First-principles data

HSE06 on r2SCAN geometries predicts that an In atom (bonded to 5 O; to 4 O without the defect; 2.99 Å from the defect) at an O vacancy with one H 3.9 Å away (charge -1; as H on metal; the missing O was bonded to 1 In and 3 Zn; the metals nearest to the vacant site are In at 1.7 Å, Zn at 1.8 Å, In at 2.4 Å, In at 2.5 Å and Zn at 3.2 Å) in amorphous In-Zn oxide (In:Zn = 1:2) (remark: such values missed their lab check, which had only other elements; a learned potential made the glass; it may ionize in a larger cell; metals trap two of the electrons, and in HSE06 such forms are almost never as stable as charge +1; includes a lasting rearrangement of the glass; the sign means little, as η is near 1) has an indium-115 quadrupolar coupling C_Q of -272 MHz.
HSE06 on r2SCAN geometries gives an In atom (bonded to 6 O; 3.40 Å from the defect) at interstitial H (charge +1; as a hydroxyl; nearest metals Ga at 2.4 Å, In at 2.6 Å, In at 2.7 Å, In at 3.4 Å and In at 3.6 Å) in amorphous In-Ga mixed oxide with a molar In-to-Ga ratio of 3:1 (remark: such values missed their lab check, which had only other elements; a learned potential made the glass) an indium-115 quadrupolar coupling C_Q of -199 MHz.